Computed values

When a free-standing (100) film of 4 cation layers cut from body-centred tetragonal (P42/mnm) AlN (indexing cell: 5.3 × 5.3 × 3.1 Å, adsorbates: none) is calculated with r²SCAN+rVV10 (remark: not checked against measurements), the average surface M–N_3c bond length is 1.79 Å, the mean net Bader charge of surface N coordinated to 3 metal atoms is -2.35 e, the average surface M–N_4c bond length is 1.88 Å and the mean net Bader charge of surface N coordinated to 4 metal atoms is -2.42 e. When a free-standing (0001) film of 2 cation layers cut from wurtzite (P63mc) GaN (2×2 cell, with 3 × (OH⁻ added on the positive face and H⁺ added on the negative face) per 35 Å² cell) is calculated with r²SCAN+rVV10 (remark: not checked against measurements), the average metal–nitrogen bond distance for N bonded to 3 cations at the negatively poled surface is 1.88 Å, the average Bader charge of N bonded to 3 cations at the negative polar face is -1.60 e, the mean bond distance to the cations for 3-coordinate NH on the negatively polarised face is 1.96 Å and the average net Bader charge of 3-fold cation-coordinated NH at the negative polar surface is -1.09 e.